| Compound | Case | Theory | Remark | Initial-state In 1s core-level binding energy shift relative to the In average in the defect-free film [eV] | Initial-state In 1s core-level binding energy shift relative to the same atom in the defect-free structure [eV] |
|---|---|---|---|---|---|
| low-density a-InGaZnO₄ (ρ = 5.24 g/cm³) | In atom (bonded to 5 O; 2.60 Å from the defect) at interstitial H (charge -1; as a hydroxyl; nearest metals Ga at 2.5 Å, In at 2.6 Å, In at 2.9 Å, Ga at 2.9 Å and In at 3.0 Å) | r²SCAN | not checked against measurements; a learned potential made the glass; metals trap two of the electrons, and in HSE06 such forms are almost never as stable as charge +1; includes a lasting rearrangement of the glass; without the cell's charged background, about 0.2 eV higher per unit of positive charge; with the core hole its sign may differ | 0.43 | 0.15 |